Simulation summary

According to r2SCAN, the In(Hf)-F(O) associate in monoclinic hafnium oxide (charge -2, on the O site with 3 Hf at 2.04 to 2.14 Å, atom: In with 4 O at 2.13 to 2.70 Å, part of the defect) has an In Bader charge q (ground state) of 0.96 e.